1. amorphous In2O3, In atom (bonded to 6 O; to 5 O without the defect; 2.79 Å from the defect) at interstitial H (charge -1; as a hydroxyl; nearest metals In at 2.5 Å, In at 2.5 Å, In at 2.6 Å, In at 2.8 Å and In at 2.8 Å): r²SCAN (remark: such values missed their lab check, which had only other elements; a learned potential made the glass; it may ionize in a larger cell; metals trap two of the electrons, and in HSE06 such forms are almost never as stable as charge +1; includes a lasting rearrangement of the glass) quadrupole coupling C_Q of ¹¹⁵In 343 MHz, field-gradient asymmetry η 0.16
2. amorphous mixed oxide of indium, gallium and zinc in the atomic proportions 2:2:1, In atom (bonded to 5 O at 2.05 to 2.57 Å), melt-quench model no. 2, without defects: r²SCAN (remark: such values missed their lab check, which had only other elements; a learned potential made the glass) quadrupole coupling C_Q of ¹¹⁵In 256 MHz, field-gradient asymmetry η 0.52
3. amorphous InGaO_x (In/Ga = 1/2), In atom (with a share of the trapped electrons; neighbours O at 2.20, 2.20, 2.22 and 2.40 Å; nearest metal Ga at 2.91 Å; 1.76 Å from the defect) at an O vacancy (charge 0; the missing O was bonded to 1 In and 3 Ga; nearest metals In at 1.8 Å, Ga at 1.9 Å, Ga at 2.3 Å, Ga at 2.3 Å and Ga at 3.2 Å): r²SCAN (remark: such values missed their lab check, which had only other elements; a learned potential made the glass) quadrupole coupling C_Q of ¹¹⁵In 357 MHz, field-gradient asymmetry η 0.78
4. a-InGaZnO₄ model prepared by cooling at 270 K/ps, In atom (bonded to 5 O at 2.05 to 2.22 Å), melt-quench model no. 8, without defects: HSE06 on r2SCAN geometries (remark: such values missed their lab check, which had only other elements; a learned potential made the glass) quadrupole coupling C_Q of ¹¹⁵In 284 MHz
5. amorphous mixed oxide of indium, gallium and zinc in the atomic proportions 2:3:1, In atom (bonded to 5 O and 1 H; to 6 O without the defect; 1.93 Å from the defect) at an O vacancy holding one H (charge -1; as H on metal; the missing O was bonded to 1 In and 2 Ga; nearest metals Ga at 2.0 Å, In at 2.1 Å, Ga at 2.2 Å, Ga at 2.6 Å and Ga at 3.4 Å): HSE06 on r2SCAN geometries (remark: such values missed their lab check, which had only other elements; a learned potential made the glass; it may ionize in a larger cell; metals trap two of the electrons, and in HSE06 such forms are almost never as stable as charge +1) quadrupole coupling C_Q of ¹¹⁵In 183 MHz
6. amorphous In-Ga-Zn oxide (In:Ga:Zn = 5:1:3), In atom (bonded to 6 O at 2.13 to 2.27 Å) (the lower in coupling of 2 such), defect-free, quenched sample 2: HSE06 on r2SCAN geometries (remark: such values missed their lab check, which had only other elements; a learned potential made the glass) quadrupole coupling C_Q of ¹¹⁵In -162 MHz
7. amorphous mixed oxide of indium, gallium and zinc in the atomic proportions 10:1:1, In atom (bonded to 5 O; 3.93 Å from the defect) at an O vacancy holding two H (charge +2; as one H on metal and a hydroxyl; the missing O was bonded to 2 In, 1 Ga and 1 Zn; nearest metals In at 2.1 Å, Zn at 2.2 Å, In at 2.2 Å, Ga at 2.4 Å and Ga at 3.7 Å): HSE06 on r2SCAN geometries (remark: such values missed their lab check, which had only other elements; a learned potential made the glass) quadrupole coupling C_Q of ¹¹⁵In 193 MHz
8. amorphous In-Zn oxide (In:Zn = 1:3), In atom (bonded to 5 O; to 6 O without the defect; 2.67 Å from the defect) at interstitial H (charge -1; as H on metal; nearest metals Zn at 1.7 Å, Zn at 1.8 Å, In at 2.7 Å, Zn at 2.7 Å and Zn at 2.9 Å): r²SCAN (remark: such values missed their lab check, which had only other elements; a learned potential made the glass; usually not the lowest form at this charge) quadrupole coupling C_Q of ¹¹⁵In -267 MHz, field-gradient asymmetry η 0.52
9. amorphous In-Ga-Zn oxide (In:Ga:Zn = 3:2:1), In atom (bonded to 5 O; 3.45 Å from the defect) at an O vacancy holding one H (charge -1; as H on metal; the missing O was bonded to 2 In and 2 Ga; nearest metals Ga at 2.0 Å, In at 2.1 Å, In at 2.2 Å, Ga at 2.2 Å and In at 3.5 Å): r²SCAN (remark: such values missed their lab check, which had only other elements; a learned potential made the glass; metals trap two of the electrons, and in HSE06 such forms are almost never as stable as charge +1) quadrupole coupling C_Q of ¹¹⁵In -92 MHz, field-gradient asymmetry η 0.75
10. amorphous In-Ga-Zn oxide (In:Ga:Zn = 1:3:2), In atom (bonded to 6 O; to 5 O without the defect; 2.66 Å from the defect) at interstitial H (charge -1; as a hydroxyl; nearest metals Ga at 2.4 Å, In at 2.7 Å, In at 2.8 Å, Ga at 3.1 Å and Zn at 3.4 Å): HSE06 on r2SCAN geometries (remark: such values missed their lab check, which had only other elements; a learned potential made the glass; metals trap two of the electrons, and in HSE06 such forms are almost never as stable as charge +1) quadrupole coupling C_Q of ¹¹⁵In -125 MHz
11. amorphous mixed oxide of indium, gallium and zinc in the atomic proportions 5:1:6, In atom (bonded to 5 O; 3.95 Å from the defect) at an O vacancy holding one H (charge +1; as H on metal; the missing O was bonded to 2 In and 2 Zn; nearest metals Zn at 2.0 Å, In at 2.3 Å, Zn at 2.4 Å, In at 2.5 Å and Zn at 2.9 Å): r²SCAN (remark: such values missed their lab check, which had only other elements; a learned potential made the glass) quadrupole coupling C_Q of ¹¹⁵In 269 MHz, field-gradient asymmetry η 0.28
12. amorphous In-Ga-Zn oxide (In:Ga:Zn = 1:1:2), In atom (bonded to 4 O and 1 H; to 5 O without the defect; 1.90 Å from the defect) at an O vacancy holding one H (charge +1; as H on metal; the missing O was bonded to 2 In and 2 Zn; nearest metals Zn at 1.9 Å, In at 2.1 Å, In at 2.5 Å, Zn at 3.0 Å and Ga at 3.4 Å): HSE06 on r2SCAN geometries (remark: such values missed their lab check, which had only other elements; a learned potential made the glass) quadrupole coupling C_Q of ¹¹⁵In 160 MHz